Calculated properties

Compound & Space group & Method & Formation energy [eV per atom] & expt. \\
\hline
cubic HgBe$_3$Te$_4$ & P$\bar{4}$3m & r2SCAN & -0.34 & - \\
Hf3Zr2Si4 & P41212 & r2SCAN & -0.92 & - \\
V2GaC & P63/mmc & r2SCAN & -0.59 & - \\
KBaBi2O6 & I-42m & r2SCAN & -1.66 & - \\
tetragonal NpPd$_8$ & I4/mmm & r2SCAN & -0.39 & - \\
Hf5Al3N & P63/mcm & r2SCAN & -0.74 & - \\
perovskite CaRuO$_3$ & - & r2SCAN & -2.08 & - \\
half-Heusler TiCoSb & F-43m & r2SCAN & -0.66 & - \\
yavapaiite-type BaGe(PO$_4$)$_2$ & - & HSE06 & -2.46 & - \\
rhombohedral ZrGeO$_3$ & R$\bar{3}$ & r²SCAN+U+rVV10 & -2.61 & - \\
Ag2MgSiSe4 & I-4 & r2SCAN & -0.62 & - \\
rhombohedral Sb$_2$Se$_3$ & R$\bar{3}$m & HSE06+D3 & -0.26 & Sb2Se3 (orthorhombic, Pnma): formation enthalpy -0.2645 eV/atom (298 K) \\
NdMg4Ga2 & Cmmm & r2SCAN & -0.35 & - \\
orthorhombic Fe$_6$BC & Pmc2$_1$ & r2SCAN & 0.01 & - \\
tetragonal K$_2$HgSiTe$_4$ & I$\bar{4}$2m & r2SCAN & -0.66 & - \\
Fe8Ir & I4/mmm & r2SCAN & -0.08 & - \\
monoclinic Ca$_4$Cu & C2/m & r2SCAN & 0.00 & - \\
orthorhombic Ga$_3$BO$_6$ & Pnma & r2SCAN & -2.19 & - \\
pyrochlore Bi$_2$Sn$_2$O$_7$ & - & HSE06 & -1.42 & - \\
GeSb4Se4 & P-3m1 & HSE06 & -0.15 & - \\
aluminum chloride & #12 & r²SCAN+rVV10 & -1.86 & formation enthalpy -704 kJ/mol (298 K) \\
Y3TeSe3 & I4132 & r2SCAN & -2.00 & - \\
monoclinic Ag$_3$MgF$_6$ & P2$_1$/c & r2SCAN & -1.99 & - \\
Ca3CrS5 & P63/mcm & r2SCAN & -1.77 & - \\